Computed values

LDA run on half-Heusler MgCuSb finished: TD-DFT reflectivity R at λ = 58.4 nm = 1.8 %, TD-DFT reflectivity R at λ = 30.4 nm = 0.10 %, TDDFT absorption depth at 58.4 nm = 38.7 nm, TDDFT absorption depth at 30.4 nm = 39.4 nm
HSE (33% exact exchange) defect and phase energies in mass action run on GaAs, doped with 10^19.08 cm⁻³ Be, grown at 800 °C with anion share 0.37 and 10^−1 bar of hydrogen, annealed at 475 °C finished: μ − μ_sat = -0.256 eV
r2SCAN run on YPt2Si2 (No. 129) finished: ρ = 10.37 g/cm^3, decomposition energy (negative if stable) = -63 meV atom⁻¹, E_coh = 6.13 eV atom⁻¹, density of states at the Fermi level = 0.44 per eV per atom
r2SCAN run on Ba3Cu6Sn2Sb4 (001) (No. 139) finished: surface energy σ = 0.65 J/m²
r2SCAN run on BaCuC (11-1) (No. 12) (remark: perhaps lowered by a distortion) finished: surface energy σ = 0.53 J/m²
vdW-DF3-opt2 run on SnGeO2 (Pc) finished: enthalpy of formation = -1.36 eV atom⁻¹
r2SCAN run on BaHgO2 (No. 166) finished: enthalpy of formation = -1.78 eV atom⁻¹
PBE run on dimer configuration F-Si(O)-Si-Br finished: strain and steric energy = 0.96 eV per dimer, ionization energy (IE) = 5.96 eV
r2SCAN+rVV10 run on LiScZrTe4 (P3m1) finished: computed band-gap energy = 0.00 eV
r2SCAN run on LuInI4 (No. 13) finished: ρ = 4.87 g/cm^3, decomposition energy (negative if stable) = 24 meV atom⁻¹, E_coh = 3.16 eV atom⁻¹
PBE run on antiperovskite Ni3CdN finished: ρ = 8.76 g/cm^3, decomposition energy (negative if stable) = -47 meV atom⁻¹, E_coh = 4.12 eV atom⁻¹, density of states at the Fermi level = 0.60 per eV per atom
r2SCAN+rVV10 run on SrCCl (No. 12) finished: enthalpy of formation = -1.51 eV atom⁻¹
HSE06 run on CuScSe2 (No. 12) finished: computed band-gap energy = 1.53 eV
GW (G₀W₀@r2SCAN) run on rock-salt SrO (Fm-3m) finished: computed band-gap energy = 5.61 eV [measured: band gap 5.8 eV]
r2SCAN+rVV10 run on GaZrSe (No. 139) finished: cell volume per atom = 19.1 Å³ per atom
r2SCAN run on Th3P4 (I-43d), (211) surface (remark: may be polar) finished: surface energy σ = 1.31 J/m²